Density, by material and method

stannite-type Cu2FeGeS4: calculated: r2SCAN+U 4.27 g/cm³; r2SCAN meta-GGA 4.33 g/cm³; GGA-PBEsol 4.469 g/cm³; GGA-PBE 4.25 g/cm³ | expt.: 4.26 g/cm³ (tetragonal, X-ray density); 4.25 g/cm³ (tetragonal, experimental density)
hexagonal Am2O3: calculated: r2SCAN meta-GGA 11.99 g/cm³ | expt.: 11.77 g/cm³ (α, hexagonal); 11.68 g/cm³ (β, hexagonal)
tetradymite (Bi2Te2S): calculated: r2SCAN+D3(BJ) 7.366 g/cm³; HSE06+D3 7.45 g/cm³; vdW-DF-cx 7.56 g/cm³; optB86b-vdW 7.39 g/cm³; r2SCAN+D3 7.34 g/cm³; r2SCAN+rVV10 7.34 g/cm³; r2SCAN+D4 7.26 g/cm³; vdW-DF3-opt2 7.42 g/cm³ | expt.: 7.3 g/cm³ (tetradymite)
GaGeTe (R-3m): calculated: r2SCAN meta-GGA 5.21 g/cm³; r2SCAN+rVV10 5.4 g/cm³; vdW-DF-cx 5.42 g/cm³; GGA-PBEsol 5.4 g/cm³; rev-vdW-DF2 5.28 g/cm³; GGA-PBE 4.82 g/cm³; HSE06 hybrid DFT 5.07 g/cm³; optB88-vdW 5.19 g/cm³ | expt.: 5.46 g/cm³ (rhombohedral, calculated from lattice parameters, X-ray); 5.3 g/cm³ (rhombohedral, directly measured, below X-ray density)
Tl2Te3 (Cc): calculated: r2SCAN meta-GGA 7.18 g/cm³; r2SCAN+rVV10 7.53 g/cm³ | expt.: 7.988 g/cm³ (monoclinic, X-ray density, X-ray diffraction)
LiClO4·3H2O (P63mc): calculated: r2SCAN+rVV10 2.05 g/cm³; r2SCAN+D4 2.01 g/cm³ | expt.: 1.89 g/cm³
alpha-MgH2 (P42/mnm): calculated: r2SCAN meta-GGA 1.45 g/cm³; r2SCAN+rVV10 1.46 g/cm³; r2SCANh 1.46 g/cm³; GGA-PBEsol 1.456 g/cm³; DFT-LDA 1.498 g/cm³; GGA-PBE 1.43 g/cm³; HSE06 hybrid DFT 1.45 g/cm³ | expt.: 1.42 g/cm³ (β, rutile type, calculated from unit cell); 1.45 g/cm³
Ce2SiO4Se (Pbcm): calculated: r2SCAN+U 5.9 g/cm³ | expt.: 6.01 g/cm³ (orthorhombic, single crystal, 153 K, X-ray)